First-principles data

| formula | space group | case | experiment | functional | remark | result |
|---|---|---|---|---|---|---|
| Gd3Pt2AuIn3 | P-62m | on the lattice of La3Pt2AuIn3 | - | PBEsol+U | - | density of electronic states g(E) within roughly 0.2 eV on either side of the Fermi level 0.628 states/eV per atom; near-E$_{F}$ spin polarization -7.58 %; largest local magnetic moment (spin contribution) 6.948 Bohr magnetons |
| ordered Zr$_{0.5}$Ti$_{0.5}$SeTe | #164 | - | - | r2SCAN+rVV10 | - | density of electronic states g(E) within roughly 0.2 eV on either side of the Fermi level 0.441 states/eV per atom |
| Pd$_{2}$PtC$_{2}$ | #5 | -3% biaxial strain in the (010) plane | - | HSE | - | density of electronic states g(E) within roughly 0.2 eV on either side of the Fermi level 0.277 states/eV per atom; energy relative to the unstrained structure 14.03 meV/atom; avg. in-plane stress (+ = tension) -6.596 GPa |
| CdAl2C | P63/mmc | - | - | r²SCAN | - | density of electronic states g(E) within roughly 0.2 eV on either side of the Fermi level 0.283 states/eV per atom |
| CoNi$_{2}$Pd | #123 | +2% biaxial strain in the (001) plane, other dimensions held | - | WC | - | density of electronic states g(E) within roughly 0.2 eV on either side of the Fermi level 1.145 states/eV per atom; mean Fermi speed 3.021 10⁵ m/s; near-E$_{F}$ spin polarization -68.29 %; largest local magnetic moment (spin contribution) 1.900 Bohr magnetons |
| CoPt$_{3}$ | #221 | - | ordered moment 1.64 μB (Cu3Au type, for Co, atomically ordered) | GGA-PBEsol | - | density of electronic states g(E) within roughly 0.2 eV on either side of the Fermi level 1.369 states/eV per atom; mean Fermi speed 3.365 10⁵ m/s; near-E$_{F}$ spin polarization -39.89 %; largest local magnetic moment (spin contribution) 1.903 Bohr magnetons |
| Cu6MgGe | P4/mmm | - | - | HISS | doubtful: it relaxed to a cell whose proportions differ from the given one's by over 8% | density of electronic states g(E) within roughly 0.2 eV on either side of the Fermi level 0.213 states/eV per atom |
| MnB4 | Immm | +3% shear strain between [001] and [100] | - | v2-sregTM | - | density of electronic states g(E) within roughly 0.2 eV on either side of the Fermi level 0.117 states/eV per atom; near-E$_{F}$ spin polarization -21.32 %; largest local magnetic moment (spin contribution) 0.620 Bohr magnetons |
| CaIn$_{2}$Sb | #123 | - | - | LAK | - | density of electronic states g(E) within roughly 0.2 eV on either side of the Fermi level 0.399 states/eV per atom |
| CsSmO2 | R-3m, rhombohedral | - | - | BEEF-vdW | - | density of electronic states g(E) within roughly 0.2 eV on either side of the Fermi level 1.168 states/eV per atom; mean Fermi speed 0.593 10⁵ m/s; near-E$_{F}$ spin polarization 100 %; largest local magnetic moment (spin contribution) 5.056 Bohr magnetons |
| Nb$_{2}$PtAg$_{3}$ | #25 | - | - | SCAN | - | density of electronic states g(E) within roughly 0.2 eV on either side of the Fermi level 0.429 states/eV per atom |
| AuNi$_{2}$InSn$_{4}$ | #164 | +1% biaxial strain in the (11-20) plane | - | vdW-DF3-opt2 | - | density of electronic states g(E) within roughly 0.2 eV on either side of the Fermi level 0.432 states/eV per atom |
| Ir$_{4}$Zn$_{3}$Si | #139 | - | - | optB88-vdW | - | density of electronic states g(E) within roughly 0.2 eV on either side of the Fermi level 0.251 states/eV per atom |
| Fe$_{5}$Co$_{2}$Ni | #139 | +1% biaxial strain in the (001) plane | - | r²SCAN | - | density of electronic states g(E) within roughly 0.2 eV on either side of the Fermi level 0.581 states/eV per atom; near-E$_{F}$ spin polarization -55.42 %; largest local magnetic moment (spin contribution) 3.004 Bohr magnetons; energy relative to the unstrained structure 1.621 meV/atom; avg. in-plane stress (+ = tension) 2.650 GPa |
| Nb$_{5}$Ag$_{2}$ | #139 | +2.4% biaxial strain in the (110) plane | - | vdW-DF-cx | - | density of electronic states g(E) within roughly 0.2 eV on either side of the Fermi level 0.903 states/eV per atom |
| alpha-ThSi2-type LaSi$_{2}$ | - | - | - | r²SCAN | - | density of electronic states g(E) within roughly 0.2 eV on either side of the Fermi level 0.438 states/eV per atom |
| Cu2RhI6 | R-3 | - | - | r2SCAN+D3(BJ) | - | density of electronic states g(E) within roughly 0.2 eV on either side of the Fermi level 1.112 states/eV per atom; elastic constant C$_{11}$ 44.50 GPa; elastic constant C$_{12}$ 44.40 GPa; elastic constant C$_{13}$ 10.94 GPa; elastic constant C$_{33}$ 23.75 GPa; elastic constant C$_{44}$ 3.01 GPa |
| VSTe | #10 | - | - | DFT-LDA | - | density of electronic states g(E) within roughly 0.2 eV on either side of the Fermi level 0.787 states/eV per atom; largest local magnetic moment (spin contribution) 0.000 Bohr magnetons |
| La$_{4}$SbAs$_{2}$Te | #10 | - | - | r²SCAN | - | density of electronic states g(E) within roughly 0.2 eV on either side of the Fermi level 0.313 states/eV per atom; Hill-averaged shear modulus G$_{H}$ 37.18 GPa; Hill-averaged Young's modulus 93.26 GPa; Poisson's ratio (Hill) 0.254; aggregate compressional wave velocity V$_{P}$ 4.278 km s⁻¹; transverse sound velocity v$_{t}$ of the polycrystalline aggregate 2.455 km s⁻¹ |
| ordered SbGaS$_{1.5}$Te$_{1.5}$ | #160 | - | - | r2SCAN+rVV10 | - | density of electronic states g(E) within roughly 0.2 eV on either side of the Fermi level 0.063 states/eV per atom |
| NbRh$_{2}$Zn | #139 | +5.4% shear strain between [001] and [110] | - | rSCAN | - | density of electronic states g(E) within roughly 0.2 eV on either side of the Fermi level 0.374 states/eV per atom; mean Fermi speed 5.636 10⁵ m/s; energy relative to the unstrained structure 14.01 meV/atom; τ 5.629 GPa |
| Zr2TiSe3Te3 | P3m1 | - | - | rev-vdW-DF2 | - | density of electronic states g(E) within roughly 0.2 eV on either side of the Fermi level 0.327 states/eV per atom |
| Mn$_{5}$Ni | #38 | +3% uniaxial strain along [010], other dimensions held | - | r²SCAN | - | density of electronic states g(E) within roughly 0.2 eV on either side of the Fermi level 1.293 states/eV per atom; energy relative to the unstrained structure 11.89 meV/atom; σ (uniaxial, tension positive) 11.91 GPa |
| Fe$_{6}$CoSi | #123 | - | - | GGA-PBEsol | - | density of electronic states g(E) within roughly 0.2 eV on either side of the Fermi level 0.731 states/eV per atom; near-E$_{F}$ spin polarization -9.68 %; largest local magnetic moment (spin contribution) 2.388 Bohr magnetons |
| B20 PtAl | #198 | -0.8% uniaxial strain along [001] | - | SCAN | - | density of electronic states g(E) within roughly 0.2 eV on either side of the Fermi level 0.183 states/eV per atom |
| Ta$_{2}$Mo$_{3}$ | #139 | - | - | GGA-PBEsol | - | density of electronic states g(E) within roughly 0.2 eV on either side of the Fermi level 0.510 states/eV per atom; Hill-averaged shear modulus G$_{H}$ 105.7 GPa; Hill-averaged Young's modulus 278.5 GPa; elastic constant C$_{11}$ 448.9 GPa; elastic constant C$_{12}$ 152.5 GPa; elastic constant C$_{13}$ 161.6 GPa |
| Co$_{2}$Pt$_{2}$Ni$_{3}$ | #12 | +2.4% uniaxial strain along [010] | - | HSE03 | - | density of electronic states g(E) within roughly 0.2 eV on either side of the Fermi level 0.345 states/eV per atom; near-E$_{F}$ spin polarization -35.35 %; largest local magnetic moment (spin contribution) 2.305 Bohr magnetons; energy relative to the unstrained structure 3.337 meV/atom; σ (uniaxial, tension positive) -2.805 GPa |
| RuSb | Pnma | +1.6% biaxial strain in the (010) plane | - | revTPSS | - | density of electronic states g(E) within roughly 0.2 eV on either side of the Fermi level 0.874 states/eV per atom |
| rutile VO$_{2}$ | - | +1.5% uniaxial strain along [110] | - | rMGGAC | doubtful: the run may have ended in a false, metastable or unconverged electronic or spin state | density of electronic states g(E) within roughly 0.2 eV on either side of the Fermi level 0.537 states/eV per atom |
| CrPt$_{7}$ | #139 | - | - | GGA-PBEsol | - | density of electronic states g(E) within roughly 0.2 eV on either side of the Fermi level 1.332 states/eV per atom; near-E$_{F}$ spin polarization 35.45 %; largest local magnetic moment (spin contribution) 2.409 Bohr magnetons |
| AuSe | I4/m | - | - | N12 | - | density of electronic states g(E) within roughly 0.2 eV on either side of the Fermi level 0.298 states/eV per atom |
| HfNb2MoC4 | C2/m | -1.5% uniaxial strain along [001] | - | GGA-PBEsol | - | density of electronic states g(E) within roughly 0.2 eV on either side of the Fermi level 0.410 states/eV per atom; energy relative to the unstrained structure 3.485 meV/atom; σ (uniaxial, tension positive) -6.678 GPa |